compound, symmetry, case, method, remark, DOS near EF (about ±0.4 eV) [states/eV per atom]
As8Te3, R-3m, -, BEEF-vdW, -, 0.183
V2ZrPd4Ge2Si2, Immm, on the lattice of Hf2ZrPd4Ge2Si2, DFT (r2SCAN), -, 0.623
Mg2AgAu3Zn10, Cm, -, r2SCAN+SOC, -, 0.261
C4N5Te3, P-1, pressure: 4.5 GPa, rVV10, -, 0.207
Ta2Nb4As3N3, Cm, -, DFT (r2SCAN), -, 0.224
HfTiAg10, I4/mmm, "+1% uniaxial strain along [001], other dimensions held", AM05, -, 0.578
Zr6Co4AgAu, I4/mmm, +0.5% strain applied along the [001] axis, hybrid DFT (HSE06), -, 0.838
NiIrPt4Al8, P2/m, -, SCAN, -, 0.241
Sc7Ge2Te2, Imm2, -, r2SCAN-L, -, 0.971
TiNbAl6, Cmme, at 2 GPa, DFT (PBEsol), -, 0.308
BaAgNiAl5, C2/m, -1.5% strain applied along the [010] axis, optPBE-vdW, -, 0.329
Pd2AuCuSn4, P-31m, -, DFT-LDA, -, 0.382
Y3ZnGa2, P4/mmm, -, DFT-LDA, -, 0.608
Sb3AsTe3, R-3m, -, DFT-LDA, doubtful, 0.190
U2Fe3Ge, P63/mmc, -, DFT (r2SCAN), "doubtful: a missing or small moment may come from starting with too little spin, or none", 1.435
TiRuSi, Pnma, under biaxial strain of -1.5% in the (001) plane, mBEEF, -, 0.448